{"formula": "CrB-type SiY(100)", "sg": "Cmcm, no. 63", "case": "4.3 Å thick layer", "xc": "PBE", "electronic DOS in a window of about ±0.2 eV centered on the Fermi energy [states/eV per atom]": 0.658}
{"formula": "orthorhombic GePtSiTi", "sg": "Pmc2₁, no. 26", "xc": "r2SCAN", "electronic DOS in a window of about ±0.2 eV centered on the Fermi energy [states/eV per atom]": 0.558}
{"formula": "CoNi₃Si₄", "case": "thin (100)-oriented layer, approximately 8 Å thick, indexed in the ordered unit cell, with Sn on the outermost Si sites", "xc": "MS2", "electronic DOS in a window of about ±0.2 eV centered on the Fermi energy [states/eV per atom]": 0.365}
{"formula": "trigonal Ga₃Pt₂(0001)", "sg": "P3̄m1, no. 164", "case": "15.6 Å thick layer", "xc": "PBE", "electronic DOS in a window of about ±0.2 eV centered on the Fermi energy [states/eV per atom]": 0.209}
{"formula": "Ta4N5", "sg": "I4/m", "xc": "r2SCAN", "electronic DOS in a window of about ±0.2 eV centered on the Fermi energy [states/eV per atom]": 0.162}
{"formula": "rhombohedral AgAlAu(112̄0)", "sg": "R3m, no. 160", "case": "4.4 Å thick layer", "xc": "PBE", "electronic DOS in a window of about ±0.2 eV centered on the Fermi energy [states/eV per atom]": 0.524}
{"formula": "trigonal As₂MnNb(112̄0)", "sg": "P3̄m1, no. 164", "case": "3.4 Å thick layer", "xc": "PBEsol", "electronic DOS in a window of about ±0.2 eV centered on the Fermi energy [states/eV per atom]": 0.519, "electron spin polarization in an energy window around EF [%]": -26.75, "highest spin magnetic moment among all atomic sites [Bohr magnetons]": 3.291}
{"formula": "Ag2Cu", "case": "(0001) film, about 13 Å thick ({111} on the underlying cubic axes)", "xc": "LDA", "electronic DOS in a window of about ±0.2 eV centered on the Fermi energy [states/eV per atom]": 0.282}
{"formula": "CoCu3", "sg": "C2/c", "xc": "r2SCAN", "electronic DOS in a window of about ±0.2 eV centered on the Fermi energy [states/eV per atom]": 0.457, "electron spin polarization in an energy window around EF [%]": -36.04, "highest spin magnetic moment among all atomic sites [Bohr magnetons]": 1.873}
{"formula": "orthorhombic GeSiTi(010)", "sg": "Fdd2, no. 43", "case": "8.5 Å thick layer", "xc": "PBE", "electronic DOS in a window of about ±0.2 eV centered on the Fermi energy [states/eV per atom]": 0.838}
{"formula": "hexagonal CuRh(112̄0)", "sg": "P6̄m2, no. 187", "case": "5.3 Å thick layer", "xc": "PBEsol", "electronic DOS in a window of about ±0.2 eV centered on the Fermi energy [states/eV per atom]": 1.459}
{"formula": "cubic NiSi₂(111)", "sg": "Fm3̄m, no. 225", "case": "6.2 Å thick layer", "xc": "LDA", "electronic DOS in a window of about ±0.2 eV centered on the Fermi energy [states/eV per atom]": 0.441}
{"formula": "TiPdSi2", "sg": "Pmc21", "case": "(010) surface, 9.5 Å film", "xc": "MS2", "electronic DOS in a window of about ±0.2 eV centered on the Fermi energy [states/eV per atom]": 0.479}
{"formula": "Al₃Ta", "case": "thin (100)-oriented layer, thickness ≈ 8 Å", "xc": "LDA", "electronic DOS in a window of about ±0.2 eV centered on the Fermi energy [states/eV per atom]": 0.535}
{"formula": "Ni(001)", "case": "6.9 Å thick layer", "xc": "revPBE", "electronic DOS in a window of about ±0.2 eV centered on the Fermi energy [states/eV per atom]": 1.754, "electron spin polarization in an energy window around EF [%]": -82.67, "highest spin magnetic moment among all atomic sites [Bohr magnetons]": 0.761}
{"formula": "dhcp Co", "xc": "rSCAN", "electronic DOS in a window of about ±0.2 eV centered on the Fermi energy [states/eV per atom]": 0.689, "electron spin polarization in an energy window around EF [%]": -63.28, "highest spin magnetic moment among all atomic sites [Bohr magnetons]": 1.899, "measured": "Co (phase not stated): ordered moment = 1.71 μB (for Co, net of 3d and 4s parts, neutron diffraction)"}
{"formula": "FeB-type SiTi", "sg": "Pnma, no. 62", "xc": "PBE", "electronic DOS in a window of about ±0.2 eV centered on the Fermi energy [states/eV per atom]": 0.280}
{"formula": "TiNbAlC", "sg": "P63mc", "case": "(11-20) surface, 6.2 Å film", "xc": "r2SCAN", "electronic DOS in a window of about ±0.2 eV centered on the Fermi energy [states/eV per atom]": 0.616}
{"formula": "alpha-CTa₂(101̄0)", "case": "10.7 Å thick layer", "xc": "LDA", "electronic DOS in a window of about ±0.2 eV centered on the Fermi energy [states/eV per atom]": 0.646}
{"formula": "hexagonal CoRh(112̄0)", "sg": "P6̄m2, no. 187", "case": "5.2 Å thick layer", "xc": "PBEsol", "remark": "doubtful", "electronic DOS in a window of about ±0.2 eV centered on the Fermi energy [states/eV per atom]": 1.305, "electron spin polarization in an energy window around EF [%]": -51.76}
{"formula": "Ir2P", "sg": "Fm-3m", "case": "(111) surface, 19.4 Å film", "xc": "PBE", "electronic DOS in a window of about ±0.2 eV centered on the Fermi energy [states/eV per atom]": 0.377}
{"formula": "Ca2GaSb", "sg": "Amm2", "xc": "PBE+D4", "electronic DOS in a window of about ±0.2 eV centered on the Fermi energy [states/eV per atom]": 0.643, "mean carrier speed at the Fermi energy [10⁵ m/s]": 3.545}
{"formula": "orthorhombic Ge₆Ti₂W", "sg": "C222, no. 21", "xc": "PBEsol", "electronic DOS in a window of about ±0.2 eV centered on the Fermi energy [states/eV per atom]": 0.310, "G_Hill [GPa]": 116.0, "polycrystalline Young's modulus (Hill) [GPa]": 277.0}
{"formula": "rhombohedral C₄Nb₃Zr(112̄0)", "sg": "R3̄m, no. 166", "case": "4.8 Å thick layer", "xc": "PBE", "electronic DOS in a window of about ±0.2 eV centered on the Fermi energy [states/eV per atom]": 0.579}